* LaTi2Rh2 (I4/mmm): DFT-PBEsol mean atomic volume 19 Å³ per atom
* Sr$_2$UNiO$_6$ (Fm-3m): HISS magnetic moment per atom 0.2 μB/atom
* AgCd$_2$AlO$_4$ (100) (I-42m), 10.1 Å thick film: DFT-HSE06 theoretical minimum vertical band gap 1.581 eV
* CuAgPbTe3 (P1): PET-MAD-S 1.6 (machine-learned potential) mean atomic volume 32 Å³ per atom
* Sc$_2$RuSn (P4/mmm): DFT-r2SCAN a 3.282 Å, c 7.248 Å, mass density 6.585 g cm⁻³, mean nearest-neighbour distance 2.864 Å, shortest nearest-neighbor distance 2.775 Å
* ZnGa8Al2 (Cmmm): DFT-r2SCAN DOS near E$_F$ (about ±0.4 eV) 0.354 states/eV per atom
* Zr$_3$Pd$_2$In (P4/mmm): MACE-MPA-0 (machine-learned potential) ΔH$_f$ -0.5 eV atom⁻¹
* Ca$_3$Mg$_2$Ga (Cmmm): TASK DOS near E$_F$ (about ±0.4 eV) 0.540 states/eV per atom
* HfLi$_2$Au$_2$Hg (Cm): DFT-PBEsol mean separation ⟨d⟩ between gold and its 10 closest neighbors 2.858 Å, mean separation ⟨d⟩ between lithium and its 10 closest neighbors 2.854 Å
* triiron aluminide (0001) (P6$_3$/mmc), 10.3 Å thick film: DFT-r2SCAN DOS near E$_F$ (about ±0.2 eV) 0.682 states/eV per atom, near-E$_F$ spin polarization -50.19 %, largest atomic spin magnetic moment 2.852 Bohr magnetons
* ordered HfSiTe$_{0.75}$S$_{0.25}$ (I4mm): DFT-PBEsol ΔH$_f$ -0.9 eV atom⁻¹
* ordered Al$_{0.8}$Ga$_{0.2}$P$_{0.6}$As$_{0.4}$ (Cm): DFT (LDA) theoretical maximum bandgap in the neighbourhood of the Fermi energy 1.237 eV, theoretical E$_{gap}$ (HOMO-LUMO) 1.237 eV
* Ta2MoPd (P4/mmm), (110) surface, 4.6 Å film: DFT-r2SCAN DOS near E$_F$ (about ±0.2 eV) 0.913 states/eV per atom
* ordered In$_{0.25}$Ga$_{0.75}$Sb (R3m), neutral Ga monovacancy (site 6 of 6), 48-atom cell, μ$_i$ = μ$_i$(pure element): DFT-r2SCAN E$_{form}$ 2.1 eV
* LaZn$_2$In (Pmma): SevenNet-l3i5 (machine-learned potential) lowest ω$_{opt}$(Γ) (< 0 if imaginary) 25.35 cm⁻¹
* potassium cyanamide (100) (C2/m), 5.4 Å thick film: HISS ionization potential 3.6 eV
* WCrO$_4$ (Cmmm), substitutional Mo on the W site, 1 out of 4: DFT-HSE06 (remark: not the ground state; doubtful: the cells may be in different spin or electronic states, so their differences needn't come from the stated change) ΔE$_{sub}$ -0.3 eV
* ordered Mg$_{0.5}$Zn$_{0.5}$Ag (Fm-3m), substitutional Li on the Mg site, 1 out of 8: DFT-PBEsol DOS near E$_F$ (about ±0.4 eV) 0.275 states/eV per atom
* Li$_2$RaGeTeSe$_3$ (Cm): DFT-r2SCAN mean atomic volume 29 Å³ per atom
* Ag$_7$Zn$_2$Ga$_2$ (010) (Imm2), 5.9 Å thick film: vdW-DF2 (remark: doubtful) DOS near E$_F$ (about ±0.2 eV) 0.277 states/eV per atom
* AgAl5 (P3m1): DFT-r2SCAN DOS near E$_F$ (about ±0.4 eV) 0.342 states/eV per atom
* ordered Mg$_{0.25}$Cd$_{0.5}$Zn$_{0.25}$Se (Pm), neutral H interstitial, 32-atom cell, μ$_i$ = μ$_i$(pure element): SevenNet-0 (machine-learned potential) E$_{form}$ 0.5 eV
* scandium disilicide (C2/c), substitutional W on the Sc site, 1 out of 16: DFT-HSE06 DOS near E$_F$ (about ±0.4 eV) 0.287 states/eV per atom
* VCo3Ni3 (P63/m), (10-10) surface, 11.4 Å film: DFT-PBEsol WF 4.7 eV